Computed values

We ran r2SCAN+rVV10 on t-phase ZrO2 (P42/nmc) doped with 6.25% Y (cation-site basis) and 3.12% Cl (anion-site basis) (zero stress, one Zr30Y2O62Cl2 special quasirandom structure (SQS)) and found that its effective coordination number of chlorine is 3.9 and its mean bond length around Cl is 2.633 Å.